a-SiO₂ surface, OH coverage 4.1 nm⁻², etch step (*O)2Si(OH)2 + HF(g) + H2O(g) → (*O)SiF(OH)2 + *OH + H2O(g) (HF breaking the Si-O back bond, with H2O as the proton's relay), initial Si site coordination: 4 O at 1.60/1.63/1.64/1.64 Å, A_cell = 1.45 nm² | transition-state theory on ωB97M-V//r2SCAN+rVV10 with a CCSD(T) cluster correction (remark: r2SCAN+rVV10 missed its lab check on barriers; one patch of a glass that a learned potential made; one site of one small amorphous model; the surface is metastable, as it has a lower form) | common logarithm of the elementary-step rate constant in s⁻¹ at 25 °C, referenced to the adsorbed state: -4.7 | common logarithm of the elementary-step rate constant in s⁻¹ at 250 °C, referenced to the adsorbed state: 2.2 | common logarithm of the elementary-step rate constant in s⁻¹ at 600 °C, referenced to the adsorbed state: 5.8
bare anatase TiO2(101), S atom (bonded to 2 C, and to Ti of the surface) of intact adsorbed thiophene, coverage 0.86 per nm² | r2SCAN ΔSCF on r2SCAN+rVV10 geometries (remark: not checked against measurements) | core-level S 2p3/2 binding-energy shift (relative to S bonded to 2 C in gaseous thiophene): -0.36 eV | initial-state part of the S 2p3/2 shift (relative to S bonded to 2 C in gaseous thiophene): 0.93 eV | final-state (screening) part of the S 2p3/2 shift (relative to S bonded to 2 C in gaseous thiophene): -1.29 eV
H-terminated Si₀.₅Ge₀.₅(100)-(2×1) (one H per dimer atom), C atom (in C2H5Zn; bonded to 2 H, C and Zn) of the adsorbed product of the step Si-H* + ZnEt2 → Si-ZnEt* + C2H6, 0.82 nm⁻² coverage | HSE06 ΔSCF on r2SCAN+rVV10 geometries (remark: not checked against measurements; one random arrangement of the alloy; the product may have lower forms) | C 1s CLS relative to C bonded to 2 H, C and Zn in gas-phase DEZ: -1.09 eV
reaction Ni(CH2CHCH2)(Cp)* + O* → Ni(Cp)* + CH2CHCH2O* on Ni(111) | RPBE//rev-vdW-DF2 (remark: the path may rise further; only an estimate, as no saddle converged) | activation energy relative to the separately adsorbed reactants: 0.25 eV
monoclinic ZrO₂ in P2₁/c, no. 14, (Sr_Zr–Ti_Zr) defect complex, minimum-energy configuration at every charge state | HSE (remark: the pair may not be bound; not checked against measurements) | (2−/3−) level relative to the valence band maximum: 4.40 eV | ∂(ε(-2/-3) − E_VBM)/∂P: 18 meV/GPa | rate of change with pressure of E_C − E_T for the (-2/-3) level: -22 meV/GPa
Al4 As1 Sb3 in P4̄3m, no. 215, H_Sb, alloy with an ordered atomic arrangement | r2SCAN+rVV10 with HSE06 band edges | zero-phonon line for electron capture in charge state +2: 0.96 eV | relaxation energy for electron capture in charge state +2: 0.47 eV | mean phonon energy ħω for electron capture at q = +2: 19 meV | Huang–Rhys factor S (lower bound, electron capture, q = +2): 25.4 | classical energy barrier to non-radiative electron capture by the defect in charge state +2: 0.12 eV | FWHM at room temperature of the luminescence from electron capture by a centre of charge +2: 0.38 eV
As1 Ga1 in F4̄3m, no. 216, Al on Ga's site at the Ga core of the 30° Shockley partial, Burgers vector 1/6⟨112⟩, line along ⟨110⟩, glide plane (111), core structure: glide set, with its core atoms paired along the line, one defect per 16.0 Å of line | r²SCAN | nearest-neighbour distance of Al in the bulk, charge state 0: 2.45 Å | q_Löwdin(Al), bulk, defect charge 0: 0.36 e | bulk defect relaxation volume (q = 0): 0.3 Å³
amorphous Al₂O₃ on an amorphous InGaZnO₄ substrate, O atom (bonded to 3 Al at 1.73 to 1.95 Å; 3.0 Å from the defect's centre; 3.1 Å into the amorphous Al2O3 from the interface) at an O vacancy with added Cl (charge +1; 2.1 Å into the amorphous Al2O3 from the interface) in a stack | r2SCAN ΔSCF on HSE06 geometries (remark: atoms' shifts narrowly missed their lab check; one small model of the interface; includes a wider rearrangement of the stack) | O 1s CLS vs. mean BE inside defect-free a-Al₂O₃: 0.55 eV
bulk BAs (F-43m) in which 1.56% of the boron sites are occupied by beryllium (impurity density 5.7×10²⁰ cm⁻³), neutral dopants arranged periodically, fixed undoped r2SCAN cell, without spin-orbit interaction | r²SCAN (remark: not checked against measurements) | VBM shift upon doping, with host-core alignment: 0.083 eV | unfolded weight at the valence band edge E_v: 96 % | fraction of the valence band edge state on beryllium: 1.6 % | energy shift of the bottom of the conduction band on doping, with the cores of the host atoms lined up: 0.039 eV | spectral weight retained by the conduction band edge: 99 % | Be character at the bottom of the conduction band: 0.4 %
Al(C2H5)2(EtCp) adsorbed on Al-terminated NiAl(100) | optB88-vdW//rev-vdW-DF2 (remark: the same calculation in rev-vdW-DF2 missed its lab check; an adsorbate's ring lies on the surface, and has nearly left its metal; some starts fell apart, so it may be short-lived) | chemisorption or physisorption energy (negative if bound): -3.00 eV | formation energy relative to Al(s), CH₄(g) and H₂(g): 6.50 eV
beta-Si₃N₄ in P6₃/m, no. 176, (Al_Si–Si_N) defect complex, charge +1, spin 1/2, on the N site with 3 Si at a mean 1.73 Å, about C1 symmetry, nucleus: Al with 3 N at 1.77 to 1.79 Å and 1 Si at 2.49 Å, part of the defect, 2.49 Å from the atom with the most spin | DD-PBE0 on HSE06 geometries (remark: this charge is never the stable one; the isotropic part lacks core polarization) | a_iso(²⁷Al): -7.52 MHz | axial part b of the aluminum-27 hyperfine interaction (A∥ = A_iso + 2b): 9.16 MHz
H interstitial in the interfacial region of Al₂O₃ on In-terminated (001) InAs, 2.0 Å into the InAs from interface 2, the lower cation-terminated (001) face of InAs against Al2O3, bonded to 1 As at charge +1, bonded to 1 In at charge -1 | r²SCAN (remark: one site in one model; shallow levels aren't counted; includes a wider rearrangement of the stack) | stable charge from the valence band maximum to the conduction band minimum of InAs: 1 e
a-In-Zn-O (cation ratio In:Zn = 1:2), O atom (bonded to 4 Zn; 3.03 Å from the defect) at interstitial H (charge -1; as a hydroxyl; nearest metals Zn at 2.2 Å, Zn at 2.5 Å, Zn at 2.6 Å, In at 2.8 Å and In at 2.9 Å) | r²SCAN (remark: not checked against measurements; a learned potential made the glass; it may ionize in a larger cell; metals trap two of the electrons, and in HSE06 such forms are almost never as stable as charge +1; without the cell's charged background, about 0.2 eV higher per unit of positive charge; with the core hole its sign may differ) | O 1s binding energy shift in the initial-state approximation, relative to the O mean in the pristine film: -0.24 eV | ΔE_B(O 1s, initial state) with respect to the same site in the defect-free cell: -0.14 eV
the gas-phase oxidative addition Mo(CH2CHCHCH2)2 + SiH2Cl2 → MoH(CH2CHCHCH2)2(SiHCl2) | ωB97X-D3(BJ) (remark: the bond is only partly broken in the product) | Si···H separation in the product after cleavage of this bond: 1.84 Å | Mayer bond order of the broken Si-H bond in the product: 0.27 | d(Mo–Si) of the new bond in the product: 2.42 Å | Mo-Si Mayer BO (bond formed, product): 0.88 | d(Mo–H) of the new bond in the product: 1.70 Å | Mo-H Mayer BO (bond formed, product): 0.62
reaction Ru(Me-amd)2(CO)2* → Ru(Me-amd)(CO)2* + Me-amd* on Ru(10-15) precovered with 23.6 B per nm², 1.69 nm² cell, Me-amd: N,N'-dimethylacetamidinate | rev-vdW-DF2 (remark: this method missed its lab check on clean surfaces' barriers; the search may have missed a lower arrangement of the layer; the barrier may be too low, as DFT didn't follow the whole path) | activation energy (E_a) relative to the adsorbed reactant state: 1.35 eV | reverse barrier height, E_b,rev, from products at infinite separation on the surface: 5.67 eV | energy of the activated complex relative to the reactant in the gas phase: -2.17 eV
gas-phase protolysis Cu(acac)2 + (CH3)3CNH2 → Cu((CH3)3CNH)(acac) + Hacac, Hacac: acetylacetone (enol), acac: acetylacetonate | collision-limit rate theory on PBE0-D3(BJ)//ωB97X-D3(BJ) (remark: the same calculation in ωB97M-V missed its lab check on rates; no saddle was found, and the real rate may be far lower) | log10 k_∞ at 100 °C (upper limit, k_∞ in cm³ molecule⁻¹ s⁻¹): -20.5 | log10 k_∞ at 200 °C (upper limit, k_∞ in cm³ molecule⁻¹ s⁻¹): -17.9 | log10 k_∞ at 300 °C (upper limit, k_∞ in cm³ molecule⁻¹ s⁻¹): -16.2 | log10 k_∞ at 400 °C (upper limit, k_∞ in cm³ molecule⁻¹ s⁻¹): -15.1